DFT results

Q: What does PBEsol on rescaled r2SCAN geometries give for S trapped at a vacancy of Si in CoSi (space group P213) (S next to 7 Co and 6 Si) (remark: not checked against measurements; the small cell strains the interstitial, raising its energy)?
A: The binding energy Eb between the vacancy and the S interstitial (zero-point vibrations omitted, positive if binding is favourable) is 7.59 eV and the zero-point-corrected vacancy binding energy E_bind of interstitial S (ZPE from r2SCAN, positive when binding is favorable) is 7.62 eV.

Task: estimate the RPBE on rescaled r2SCAN geometries result for sulfur trapped by the aluminum vacancy in AlTiN2 (space group I41/amd) (S next to 2 N, one Ti atom moved from its own site to a site of Al) (remark: not checked against measurements; the small cell strains the interstitial, raising its energy; the lone vacancy reconstructs, with one Ti atom moved from its own site to a site of Al).
Answer: binding energy Eb between the vacancy and the S interstitial (zero-point vibrations omitted, positive if binding is favourable) 0.99 eV and zero-point-corrected vacancy binding energy E_bind of interstitial S (ZPE from r2SCAN, positive when binding is favorable) 1.00 eV